DFT results

crystal & symmetry & theory & Pugh's ratio B/G & longitudinal wave speed c$_L$ [km/s] & sound velocity v$_T$ (shear mode) [km/s] & Debye-averaged speed of sound [km/s] & Debye temperature [K] & κ$_{min}$ [W/m·K] \\
\hline
ZnBeTe$_2$ & P$\bar{4}$m2, no. 115 & r²SCAN+rVV10 & 1.75 & 4.28 & 2.43 & 2.71 & 275 & 0.59 \\